Simulation summary

compound; space group; method; remark; result
Zn5CdS4Se2; P3m1, No. 156; r2SCAN+D3(BJ); -; m_h* (harmonic average over directions) 0.410 m_0
TiScNO2; I2_12_12_1, No. 24; r²SCAN; -; m_h* (harmonic average over directions) 0.865 m_0
CdZn2BeSeTe3; Pm, No. 6; r²SCAN; -; "m_h* (harmonic average over directions) 0.282 m_0; max. Γ phonon freq. (computed cell) 458.2 cm-1; mixing enthalpy with respect to Amm2 BeZn3SeTe3 and Amm2 BeCd3SeTe3 15.56 meV per atom"
GaInCu2O4; P2/m, No. 10; GGA-PBEsol; doubtful; m_h* (harmonic average over directions) 1.123 m_0
Al6GaP4As3; R3m, No. 160; r²SCAN; -; "m_h* (harmonic average over directions) 0.360 m_0; G_VRH 49.25 GPa; VRH-averaged elastic modulus E 123.4 GPa; elastic stiffness constant C11 158.2 GPa; elastic stiffness constant C12 50.77 GPa"
HgPb4S3Se2; R3m, No. 160; LAK; -; m_h* (harmonic average over directions) 0.583 m_0
AgCsBr2; R-3m, No. 166; LDA; doubtful; m_h* (harmonic average over directions) 1.022 m_0
SrCa2N2; P-3m1; r²SCAN; -; m_h* (harmonic average over directions) 1.475 m_0
SnSr4S5; R-3m, No. 166; r²SCAN; -; m_h* (harmonic average over directions) 3.732 m_0
Cs2TeO4; I4/mmm, No. 139; mBEEF; -; m_h* (harmonic average over directions) 1.918 m_0
Al3As2Sb; P3m1; GGA-PBEsol; -; "m_h* (harmonic average over directions) 0.227 m_0; G_VRH 35.02 GPa; VRH-averaged elastic modulus E 88.89 GPa; elastic stiffness constant C11 116.6 GPa; elastic stiffness constant C12 40.07 GPa"
Sr4SnTe5; R-3m; r²SCAN; -; m_h* (harmonic average over directions) 1.472 m_0